hybrid DFT (HSE06) gives GaAlNP (P-4m2) (remark: without LO-TO splitting) a top zone-centre optical mode of 623 cm⁻¹. DFT-LDA gives Cs2SeF2Cl4 (I4/mmm) (remark: without LO-TO splitting) a top zone-centre optical mode of 446 cm⁻¹. hybrid DFT (HSE06) gives Ba2SeH2 (I4/mmm) (-1% biaxial strain in the (100) plane) (remark: without LO-TO splitting) a top zone-centre optical mode of 869 cm⁻¹. PET-MAD-S 1.6 (machine-learned potential) gives La3YSc4Sb4 (I4mm) (shear strain of +1.8% between the [001] and [100] directions) (remark: without LO-TO splitting) a top zone-centre optical mode of 237 cm⁻¹. DFT (PBEsol) predicts that Ba3CaFe2Se9 (P3m1) (remark: not the ground state; without LO-TO splitting) has a top zone-centre optical mode of 255 cm⁻¹. DFT (PBEsol) predicts that YAgF4 (P4/mmm) (remark: without LO-TO splitting) has a top zone-centre optical mode of 414 cm⁻¹. PET-OMAD-S (machine-learned potential) predicts that In4AlSb3P2 (Cm) (-0.5% biaxial strain in the (001) plane) (remark: without LO-TO splitting) has a top zone-centre optical mode of 403 cm⁻¹. DFT (r2SCAN) predicts that Lu5In (P4/mmm) (remark: without LO-TO splitting) has a top zone-centre optical mode of 127 cm⁻¹. DFT (PBEsol) predicts that NaRa2O6Br (Fm-3m) ((001) in-plane biaxial strain of -0.5%) (remark: without LO-TO splitting) has a top zone-centre optical mode of 629 cm⁻¹. PET-OMat-S (machine-learned potential) gives Na2SnMg2Te4 (C2/m) (remark: without LO-TO splitting) a top zone-centre optical mode of 291 cm⁻¹. hybrid DFT (HSE06) gives HgNi (Pm-3m) (-1.5% biaxial strain in the (001) plane) (remark: without LO-TO splitting) a top zone-centre optical mode of 184 cm⁻¹. hybrid DFT (HSE06) predicts that GaAl2B2N5 (Cm) (remark: without LO-TO splitting) has a top zone-centre optical mode of 1028 cm⁻¹.